DFT results

the study of a defect (r²SCAN, against HSE06's band edges) run on 6H-CSi, Ti_Si center finished: energy of formation of the defect with the Fermi energy at the gap centre, in the growth limit that favours it = 2.45 eV
the study of a defect (r²SCAN+rVV10, against HSE06's band edges) run on Ge2As2Se5 (space group P-3m1), interstitial C finished: energy of formation of the defect with the Fermi energy at the gap centre, in the growth limit that favours it = 2.07 eV, formation energy of the interstitial with the Fermi level at midgap, referenced to the pure element = 2.07 eV
the study of a defect (r²SCAN+rVV10, against HSE06's band edges) run on monoclinic SSeSi (space group P21/c, #14), P_Si center finished: energy of formation of the defect with the Fermi energy at the gap centre, in the growth limit that favours it = 1.02 eV
the study of a defect (r²SCAN, against HSE06's band edges, with one trapped carrier's self-interaction removed) run on CaO3 (space group Aea2), Ge on O's site finished: energy of formation of the defect with the Fermi energy at the gap centre, in the growth limit that favours it = -0.07 eV
the study of a defect (r²SCAN, against HSE06's band edges, with one trapped carrier's self-interaction removed) run on alumotantite (AlO4Ta), Mg_Ta center finished: energy of formation of the defect with the Fermi energy at the gap centre, in the growth limit that favours it = 2.09 eV, defect formation energy at mid-gap on the lowest-energy site under the most favorable growth conditions = 2.09 eV
the study of a defect (r²SCAN, against HSE06's band edges) run on monoclinic ordered Hg0.5Cd0.5O (space group C2/m, #12), substitutional vanadium on the Cd site finished: energy of formation of the defect with the Fermi energy at the gap centre, in the growth limit that favours it = 1.24 eV
the study of a defect (r²SCAN, against HSE06's band edges) run on monoclinic S2TeZn3 (space group Cc, #9), Li_i center finished: energy of formation of the defect with the Fermi energy at the gap centre, in the growth limit that favours it = 0.65 eV, formation energy of the interstitial with the Fermi level at midgap, referenced to the pure element = -0.63 eV
the study of a defect (r²SCAN+rVV10, against HSE06's band edges) run on monoclinic AsCd2Sb3Sn2 (space group C2, #5), Li_i center finished: energy of formation of the defect with the Fermi energy at the gap centre, in the growth limit that favours it = 0.34 eV, formation energy of the interstitial with the Fermi level at midgap, referenced to the pure element = -0.92 eV
the study of a defect (r²SCAN+rVV10, against HSE06's band edges) run on Mg3Se2S (space group Cc), Cr on Mg's site finished: energy of formation of the defect with the Fermi energy at the gap centre, in the growth limit that favours it = 0.91 eV
the study of a defect (r²SCAN, against HSE06's band edges) run on Ruddlesden-Popper Ca3O7Ti2, Na_Ca center finished: energy of formation of the defect with the Fermi energy at the gap centre, in the growth limit that favours it = 0.27 eV
the study of a defect (r²SCAN+rVV10, against HSE06's band edges) run on orthorhombic Ag2SeSnTe2 (space group Cmc21, #36), Co_i center finished: energy of formation of the defect with the Fermi energy at the gap centre, in the growth limit that favours it = 1.84 eV, formation energy of the interstitial with the Fermi level at midgap, referenced to the pure element = 1.26 eV
the study of a defect (r²SCAN+rVV10, against HSE06's band edges) run on Ag3SbSe2S2 (space group C2), interstitial Mg finished: energy of formation of the defect with the Fermi energy at the gap centre, in the growth limit that favours it = 1.57 eV, formation energy of the interstitial with the Fermi level at midgap, referenced to the pure element = -1.72 eV